Simulation summary

monoclinic Mg3ScAlSiO8 in Cm | DFT-PBEsol | alloy formation enthalpy from the Cm parent compounds Mg3Sc2SiO8 and Mg3Al2SiO8 24.18 meV/atom